r2SCAN run on ZnPo (F-43m), (110) surface, 11.1 Å film finished: VBM depth below vacuum = 4.91 eV
HSE06 run on RaCrS2, film, in (001) orientation,, thickness ≈ 9 Å, indices referred to the ordered cell finished: VBM depth below vacuum = 3.36 eV
LDA run on HgI2, neutral V(Hg) defect in a sheet, periodic cell with 24 atoms (remark: doubtful) finished: VBM depth below vacuum = 6.27 eV
HISS run on GeSi2O6 (C2/c), (001) surface, 9.0 Å film finished: VBM depth below vacuum = 10.20 eV